r2SCAN predicts that CaVO2 (space group R-3m) has a bulk modulus of 151 GPa.
a symmetry test for polarity (on r²SCAN's structure) predicts that Cs2Zr(BO3)2 (space group R-3m) has an ideal switching field of 0 MV/cm.
r²SCAN+rVV10 predicts that Zr5Te6 (space group No. 164) has a formation energy of -1.1 eV per atom.
r²SCAN+rVV10 predicts that inverse perovskite Ba3PbO has a shear modulus of 29 GPa and a Young's modulus of 69 GPa.
DD-RSH-CAM with spin-orbit coupling gives ScIn3S6 (space group I41/amd) a calculated excess of the least direct gap over the band gap by DD-RSH-CAM of 0.08 eV.
band alignment in G0W0 (on r²SCAN's bands) gives a (001)-oriented Zn2SiTe4 surface (space group No. 82) (remark: about 0.5 eV more on a face of like energy) an ionisation energy by G0W0 of 5.79 eV and an electron affinity by G0W0 at the most stable face of 3.86 eV.
r2SCAN gives RbKO (space group R-3m) a depth of the self-trapped hole's level of 1.08 eV and a hole self-trapping energy of 0.345 eV.
r2SCAN gives the (301) surface of Fe8Zn (space group I4/mmm) a surface energy of 2.3 J/m².